DFT results

LAK on r²SCAN geometries predicts that a Ga atom (neighbours O at 1.80, 1.81, 1.85 and 1.85 Å; nearest metal Ga at 3.02 Å; 4.53 Å from the defect) at an O vacancy (charge +1; the missing O was bonded to 3 Ga; nearest metals Ga at 1.7 Å, Ga at 1.9 Å, Ga at 2.4 Å, Ga at 3.3 Å and Ga at 3.6 Å) in amorphous Ga2O3 (remark: a learned potential made the glass; this form is never the stable one in HSE06) has a net s spin on the atom (in its PAW sphere) of 0.004 electrons, a net p spin on the atom (in its PAW sphere) of 0.004 electrons and a net d spin on the atom (in its PAW sphere) of 0.001 electrons.

r2SCAN predicts that an O atom (neighbours Ga at 1.84 Å (which has 4 O), In at 2.05 Å (3 O), In at 2.19 Å (5 O); 1.9 Å from the defect) at an O vacancy holding one H (charge 0; as H on metal; the missing O was bonded to 3 In and 1 Ga; nearest metals In at 1.6 Å, Ga at 2.2 Å, In at 2.3 Å, In at 3.3 Å and Ga at 3.6 Å) in amorphous indium-gallium oxide (1:1 In:Ga) (remark: a learned potential made the glass; this form is never the stable one in HSE06) has a net s spin on the atom (in its PAW sphere) of 0.004 electrons and a net p spin on the atom (in its PAW sphere) of 0.073 electrons.

r2SCAN predicts that a Zn atom (neighbours O at 1.92, 2.01 and 2.10 Å; H at 1.74 Å; nearest metal Zn at 2.91 Å; 1.74 Å from the defect) at an O vacancy holding one H (charge 0; as H on metal; the missing O was bonded to 2 In and 2 Zn; nearest metals In at 1.8 Å, In at 2.2 Å, Zn at 2.3 Å, Zn at 2.5 Å and Ga at 4.0 Å) in low-density amorphous structure of InGaZnO$_{4}$ at 5.24 grams per cubic centimetre (remark: a learned potential made the glass; this form is never the stable one in HSE06) has a net s spin on the atom (in its PAW sphere) of 0.009 electrons, a net p spin on the atom (in its PAW sphere) of 0.014 electrons and a net d spin on the atom (in its PAW sphere) of 0.006 electrons.

r2SCAN predicts that a Ga atom (neighbours O at 1.82, 1.85, 1.86 and 1.89 Å; nearest metal Ga at 3.14 Å; 4.35 Å from the defect) at an O vacancy (charge +1; the missing O was bonded to 1 In and 2 Ga; nearest metals In at 1.2 Å, Ga at 2.6 Å, Ga at 3.1 Å, Ga at 3.3 Å and Zn at 3.4 Å) in amorphous InGaZnO_x (In/Ga/Zn molar ratio 1/4/1) (remark: a learned potential made the glass; this form is never the stable one in HSE06) has a net s spin on the atom (in its PAW sphere) of 0.002 electrons, a net p spin on the atom (in its PAW sphere) of 0.003 electrons and a net d spin on the atom (in its PAW sphere) of 0.002 electrons.

LAK on r²SCAN geometries predicts that an O atom (neighbours Ga at 1.86 Å (which has 3 O), Zn at 1.95 Å (4 O), Zn at 1.99 Å (4 O), Zn at 2.20 Å (5 O); 2.77 Å from the defect) at an O vacancy (charge +1; the missing O was bonded to 1 Ga and 2 Zn; nearest metals Ga at 1.6 Å, Zn at 1.7 Å, Zn at 2.6 Å, Ga at 3.0 Å and Zn at 3.7 Å) in amorphous InGaZnO_x (In/Ga/Zn molar ratio 1/3/6) (remark: a learned potential made the glass; this form is never the stable one in HSE06) has a net s spin on the atom (in its PAW sphere) of 0.004 electrons and a net p spin on the atom (in its PAW sphere) of 0.070 electrons.

HSE06 on r²SCAN geometries predicts that an In atom (neighbours O at 2.11, 2.13, 2.14, 2.21 and 2.27 Å; nearest metal Ga at 3.29 Å; 4.88 Å from the defect) at an O vacancy (charge +1; the missing O was bonded to 4 In; nearest metals In at 1.9 Å, In at 2.3 Å, In at 2.5 Å, In at 2.7 Å and In at 3.6 Å) in amorphous In-Ga-Zn oxide (In:Ga:Zn = 2:1:1) (remark: a learned potential made the glass; this form is never the stable one in HSE06) has a net s spin on the atom (in its PAW sphere) of 0.002 electrons, a net p spin on the atom (in its PAW sphere) of 0.001 electrons and a net d spin on the atom (in its PAW sphere) of 0.000 electrons.

r2SCAN gives an In atom (neighbours O at 2.08, 2.12, 2.12, 2.18 and 2.23 Å; nearest metal Ga at 2.92 Å; 4.0 Å from the defect) at an O vacancy (charge +1; the missing O was bonded to 1 In, 1 Ga and 1 Zn; nearest metals In at 1.9 Å, Zn at 2.0 Å, Ga at 2.6 Å, Ga at 3.7 Å and Ga at 3.9 Å) in amorphous In-Ga-Zn oxide (In:Ga:Zn = 1:2:1) (remark: a learned potential made the glass; this form is never the stable one in HSE06) a net s spin on the atom (in its PAW sphere) of 0.001 electrons, a net p spin on the atom (in its PAW sphere) of 0.000 electrons and a net d spin on the atom (in its PAW sphere) of 0.000 electrons.

HSE06 on r²SCAN geometries gives an In atom (neighbours O at 2.07, 2.09, 2.14, 2.15 and 2.46 Å; nearest metal In at 3.27 Å; 4.1 Å from the defect) at an O vacancy holding one H (charge 0; as H on metal; the missing O was bonded to 2 Ga and 1 Zn; nearest metals Zn at 2.1 Å, In at 2.1 Å, In at 2.5 Å, Ga at 3.2 Å and Ga at 3.6 Å) in amorphous InGaZnO_x (In/Ga/Zn molar ratio 2/3/1) (remark: a learned potential made the glass; this form is never the stable one in HSE06) a net s spin on the atom (in its PAW sphere) of 0.003 electrons, a net p spin on the atom (in its PAW sphere) of 0.000 electrons and a net d spin on the atom (in its PAW sphere) of 0.000 electrons.

LAK on r²SCAN geometries predicts that a Zn atom (neighbours O at 1.91, 1.98 and 2.00 Å; nearest metal Zn at 2.84 Å; 2.47 Å from the defect) at an O vacancy (charge +1; the missing O was bonded to 4 Zn; nearest metals Zn at 1.8 Å, Zn at 2.1 Å, Zn at 2.3 Å, Zn at 2.5 Å and Zn at 3.4 Å) in amorphous gallium-zinc oxide (1:5 Ga:Zn) (remark: a learned potential made the glass; this form is never the stable one in HSE06) has a net s spin on the atom (in its PAW sphere) of 0.015 electrons, a net p spin on the atom (in its PAW sphere) of 0.021 electrons and a net d spin on the atom (in its PAW sphere) of 0.015 electrons.

HSE06 on r²SCAN geometries gives an O atom (neighbours In at 2.15 Å (which has 5 O), In at 2.18 Å (5 O), Zn at 2.21 Å (5 O), In at 2.32 Å (5 O), In at 2.58 Å (6 O); 2.78 Å from the defect) at an O vacancy (charge +1; the missing O was bonded to 2 In and 2 Zn; nearest metals Zn at 1.7 Å, In at 2.1 Å, In at 2.2 Å, Zn at 2.9 Å and Zn at 3.4 Å) in amorphous InGaZnO_x (In/Ga/Zn molar ratio 5/1/3) (remark: a learned potential made the glass; the structure isn't a minimum in HSE06; it may ionize in a larger cell; this form is never the stable one in HSE06) a net s spin on the atom (in its PAW sphere) of 0.006 electrons and a net p spin on the atom (in its PAW sphere) of 0.051 electrons.

LAK on r²SCAN geometries gives an In atom (neighbours O at 2.08, 2.11, 2.11, 2.11 and 2.35 Å; nearest metal Ga at 3.17 Å; 2.85 Å from the defect) at an O vacancy holding two H (charge +1; as two H on metals; the missing O was bonded to 1 In and 3 Ga; nearest metals Ga at 2.1 Å, Ga at 2.3 Å, In at 2.3 Å, Ga at 2.9 Å and In at 3.6 Å) in amorphous In-Ga oxide (In:Ga = 1:5) (remark: a learned potential made the glass; the structure isn't a minimum in HSE06; this form is never the stable one in HSE06) a net s spin on the atom (in its PAW sphere) of -0.002 electrons, a net p spin on the atom (in its PAW sphere) of -0.003 electrons and a net d spin on the atom (in its PAW sphere) of -0.001 electrons.

LAK on r²SCAN geometries gives an In atom (neighbours O at 2.13, 2.14, 2.16, 2.24, 2.28 and 2.29 Å; nearest metal Zn at 3.02 Å; 4.77 Å from the defect) at interstitial H (charge 0; as H on metal; nearest metals Zn at 1.7 Å, Zn at 1.8 Å, Zn at 2.5 Å, Zn at 3.1 Å and In at 3.3 Å) in amorphous indium-zinc oxide (1:2 In:Zn) (remark: a learned potential made the glass; the structure isn't a minimum in HSE06; this form is never the stable one in HSE06) a net s spin on the atom (in its PAW sphere) of -0.002 electrons, a net p spin on the atom (in its PAW sphere) of -0.001 electrons and a net d spin on the atom (in its PAW sphere) of 0.001 electrons.

HSE06 on r²SCAN geometries predicts that a Zn atom (neighbours O at 1.93, 1.95, 1.95 and 2.11 Å; nearest metal Zn at 2.75 Å; 3.79 Å from the defect) at an O vacancy (charge +1; the missing O was bonded to 1 Ga and 2 Zn; nearest metals Ga at 1.6 Å, Zn at 1.8 Å, Zn at 2.3 Å, Ga at 3.1 Å and Ga at 3.5 Å) in amorphous gallium-zinc oxide (1:1 Ga:Zn) (remark: a learned potential made the glass; this form is never the stable one in HSE06) has a net s spin on the atom (in its PAW sphere) of -0.001 electrons, a net p spin on the atom (in its PAW sphere) of -0.001 electrons and a net d spin on the atom (in its PAW sphere) of 0.001 electrons.

r2SCAN gives an O atom (neighbours Ga at 1.87 Å (which has 3 O), Zn at 2.02 Å (4 O), Zn at 2.03 Å (4 O), In at 2.16 Å (5 O); 2.84 Å from the defect) at an O vacancy holding one H (charge 0; as H on metal; the missing O was bonded to 1 Ga and 2 Zn; nearest metals Ga at 1.8 Å, Zn at 1.9 Å, Zn at 2.1 Å, Zn at 3.2 Å and Zn at 3.2 Å) in amorphous InGaZnO_x (In/Ga/Zn molar ratio 1/1/4) (remark: a learned potential made the glass; this form is never the stable one in HSE06) a net s spin on the atom (in its PAW sphere) of 0.004 electrons and a net p spin on the atom (in its PAW sphere) of 0.039 electrons.

r2SCAN predicts that a Ga atom (neighbours O at 1.85, 1.86 and 1.90 Å; H at 1.62 Å; nearest metal Ga at 2.83 Å; 1.62 Å from the defect) at an O vacancy holding one H (charge 0; as H on metal; the missing O was bonded to 2 Ga and 1 Zn; nearest metals Ga at 1.8 Å, Ga at 1.9 Å, Zn at 2.6 Å, Ga at 3.5 Å and Zn at 3.6 Å) in amorphous InGaZnO_x (In/Ga/Zn molar ratio 1/3/2) (remark: a learned potential made the glass; this form is never the stable one in HSE06) has a net s spin on the atom (in its PAW sphere) of 0.045 electrons, a net p spin on the atom (in its PAW sphere) of 0.043 electrons and a net d spin on the atom (in its PAW sphere) of 0.001 electrons.

LAK on r²SCAN geometries predicts that an O atom (neighbours Zn at 1.90 Å (which has 4 O), Zn at 1.96 Å (4 O), In at 2.10 Å (5 O), Zn at 2.13 Å (4 O); 2.4 Å from the defect) at interstitial H (charge 0; as H on metal; nearest metals Zn at 1.7 Å, In at 2.2 Å, Zn at 2.4 Å, Zn at 2.6 Å and Zn at 3.2 Å) in amorphous InGaZnO_x (In/Ga/Zn molar ratio 1/1/2) (remark: a learned potential made the glass; the structure isn't a minimum in HSE06; this form is never the stable one in HSE06) has a net s spin on the atom (in its PAW sphere) of 0.006 electrons and a net p spin on the atom (in its PAW sphere) of 0.109 electrons.

LAK on r²SCAN geometries predicts that a Ga atom (neighbours O at 1.88, 1.89, 1.92, 2.02 and 2.30 Å; H at 1.90 Å; nearest metal Zn at 2.84 Å; 1.9 Å from the defect) at an O vacancy holding one H (charge 0; as H on metal; the missing O was bonded to 3 Ga; nearest metals Ga at 1.8 Å, Ga at 2.0 Å, Ga at 2.1 Å, Ga at 3.2 Å and Ga at 3.4 Å) in amorphous Ga-Zn oxide (Ga:Zn = 5:1) (remark: a learned potential made the glass; it may ionize in a larger cell; this form is never the stable one in HSE06) has a net s spin on the atom (in its PAW sphere) of 0.005 electrons, a net p spin on the atom (in its PAW sphere) of 0.006 electrons and a net d spin on the atom (in its PAW sphere) of 0.001 electrons.

r2SCAN predicts that an O atom (neighbours In at 2.10 Å (which has 6 O), In at 2.18 Å (6 O), In at 2.23 Å (6 O); 2.8 Å from the defect) at an O vacancy (charge +1; the missing O was bonded to 3 In; nearest metals In at 2.0 Å, In at 2.1 Å, In at 2.9 Å, In at 3.2 Å and In at 3.7 Å) in amorphous indium-zinc oxide (2:1 In:Zn) (remark: a learned potential made the glass; it may ionize in a larger cell; this form is never the stable one in HSE06) has a net s spin on the atom (in its PAW sphere) of 0.007 electrons and a net p spin on the atom (in its PAW sphere) of 0.030 electrons.

HSE06 on r²SCAN geometries gives an In atom (neighbours O at 2.07, 2.11, 2.12, 2.17 and 2.17 Å; nearest metal Zn at 2.95 Å; 3.2 Å from the defect) at interstitial H (charge 0; as H on metal; nearest metals Zn at 1.9 Å, Zn at 2.2 Å, Zn at 2.7 Å, Zn at 2.7 Å and Zn at 2.9 Å) in amorphous indium-zinc oxide (1:3 In:Zn) (remark: a learned potential made the glass; this form is never the stable one in HSE06) a net s spin on the atom (in its PAW sphere) of -0.001 electrons, a net p spin on the atom (in its PAW sphere) of -0.001 electrons and a net d spin on the atom (in its PAW sphere) of 0.000 electrons.

r2SCAN gives an O atom (neighbours Ga at 1.91 Å (which has 5 O), Zn at 1.92 Å (4 O), In at 2.06 Å (5 O); 2.33 Å from the defect) at interstitial H (charge 0; as H on metal; nearest metals Zn at 1.7 Å, Zn at 1.8 Å, In at 2.9 Å, In at 3.3 Å and In at 3.5 Å) in amorphous InGaZnO_x (In/Ga/Zn molar ratio 2/1/2) (remark: a learned potential made the glass; the structure isn't a minimum in HSE06; this form is never the stable one in HSE06) a net s spin on the atom (in its PAW sphere) of 0.006 electrons and a net p spin on the atom (in its PAW sphere) of 0.112 electrons.

HSE06 on r²SCAN geometries predicts that a Zn atom (neighbours O at 1.90, 1.92, 1.99 and 2.12 Å; nearest metal Ga at 2.83 Å; 6.59 Å from the defect) at an O vacancy (charge +1; the missing O was bonded to 3 In and 1 Zn; nearest metals In at 2.3 Å, In at 2.4 Å, Zn at 2.5 Å, In at 2.8 Å and Ga at 3.0 Å) in amorphous In-Ga-Zn oxide (In:Ga:Zn = 2:1:3) (remark: a learned potential made the glass; this form is never the stable one in HSE06) has a net s spin on the atom (in its PAW sphere) of -0.001 electrons, a net p spin on the atom (in its PAW sphere) of -0.001 electrons and a net d spin on the atom (in its PAW sphere) of 0.003 electrons.

HSE06 on r²SCAN geometries gives an H atom (neighbours Ga at 1.60 Å (which has 3 O), Ga at 2.05 Å (4 O); nearest O at 2.52 and 2.69 Å) at an O vacancy holding one H (charge 0; as H on metal; the missing O was bonded to 2 In and 2 Ga; nearest metals Ga at 1.9 Å, Ga at 2.1 Å, In at 2.2 Å, In at 2.6 Å and Ga at 3.4 Å) in amorphous In-Ga oxide (In:Ga = 2:1) (remark: a learned potential made the glass; it may ionize in a larger cell; this form is never the stable one in HSE06) a net s spin on the atom (in its PAW sphere) of 0.008 electrons.

r2SCAN gives a Ga atom (neighbours O at 1.79, 1.83 and 1.88 Å; nearest metal Ga at 2.85 Å; 1.74 Å from the defect) at an O vacancy (charge +1; the missing O was bonded to 2 Ga; nearest metals Ga at 1.7 Å, Ga at 1.9 Å, Ga at 2.6 Å, In at 3.3 Å and In at 3.6 Å) in amorphous In-Ga oxide (In:Ga = 1:2) (remark: a learned potential made the glass; this form is never the stable one in HSE06) a net s spin on the atom (in its PAW sphere) of 0.036 electrons, a net p spin on the atom (in its PAW sphere) of 0.073 electrons and a net d spin on the atom (in its PAW sphere) of 0.016 electrons.